BaLa2PdO5 in P4/mbm by r2SCAN shifted to the HSE06 gap → absorption threshold for vertical transitions at α = 1 μm⁻¹ 4.30 eV, calculated excess of the optical onset over the energy gap 0.03 eV, absorption threshold for vertical transitions at α = 10 μm⁻¹ 4.46 eV, absorption coefficient at 589 nm from direct transitions 0.00 per μm, ideal solar cell efficiency for a 0.5 μm thick absorber with direct absorption only 0.0 %
Cs5CuPoO2 in P4/mmm by r2SCAN+rVV10 → V$_{zz}$ at the Cu nucleus -10.9 ×10²¹ V/m², EFG asymmetry parameter η at the Cu site 0.00, magnitude of the Cu quadrupole coupling constant 58.0 MHz, frequency of the uppermost Cu NQR line 29.0 MHz, V$_{zz}$ at the Po nucleus 1.37 ×10²¹ V/m², EFG asymmetry parameter η at the Po site 0.00
Hf2ON2 in P1 by DFT-r2SCAN → E above hull 6 meV atom⁻¹, cohesive energy E$_{c}$ 7.49 eV atom⁻¹, crystallographic density D$_{x}$ 10.49 g cm⁻³, SOC-corrected formation energy -2.460 eV atom⁻¹
KTi(SO4)2·H2O in #11 by r2SCAN+U → magnitude of the Ti quadrupole coupling constant 45.0 MHz, frequency of the uppermost Ti NQR line 8.98 MHz
TiCuRbS$_{3}$ in P2$_{1}$/m, no. 11 by DFT-r2SCAN → calculated electronic band gap 0.31 eV
Mo$_{4}$Sc$_{3}$ in I4/mmm, no. 139 by DFT-r2SCAN → mean Bader basin volume V$_{Bader}$ of Sc 13.5 Å^3, mean Bader basin volume V$_{Bader}$ of Mo 22.5 Å^3
AlMgLa$_{3}$SrO$_{8}$ in Amm2, no. 38 by DFT-r2SCAN → magnitude of the Mg quadrupole coupling constant 11.1 MHz, frequency of the uppermost Mg NQR line 3.34 MHz, V$_{zz}$ at the Al nucleus 3.46 ×10²¹ V/m², EFG asymmetry parameter η at the Al site 0.02, magnitude of the Al quadrupole coupling constant 12.2 MHz, frequency of the uppermost Al NQR line 3.67 MHz
Zn$_{6}$LaSr$_{5}$ in Cmmm, no. 65 by DFT-r2SCAN → G 20.8 GPa, Young's modulus 51.1 GPa, Poisson coefficient 0.23, crystallographic density D$_{x}$ 4.67 g cm⁻³, bulk modulus of elasticity 31.3 GPa, A$_{U}$ 0.11
C$_{2}$H$_{7}$BF$_{4}$N$_{4}$O in P2$_{1}$/c, no. 14 by r2SCAN+rVV10 → ΔE(VB1–VB2) 0.00 eV
Ga$_{4}$InIrY in P4/mmm, no. 123 by DFT-r2SCAN → elastic constant C$_{11}$ 185 GPa, elastic constant C$_{12}$ 45.6 GPa, elastic constant C$_{13}$ 63.9 GPa, elastic constant C$_{33}$ 173 GPa, elastic constant C$_{44}$ 43.7 GPa, elastic constant C$_{66}$ 42.6 GPa
MnNaKCl$_{4}$ in P2$_{1}$/m, no. 11 by r2SCAN+U+rVV10 → b-axis hole mass m$_{h}$,b 0.79 m_0
SrIr2Ga2 in Fddd by DFT-r2SCAN → solar-weighted absorptance of an optically thick sample 50 %, visible transmittance T$_{vis}$ at a film thickness of 10 nm 32 %, energy width ΔE of the hyperbolic window 0.00 eV, interband ε$_{2}$ averaged over 800–2500 nm 33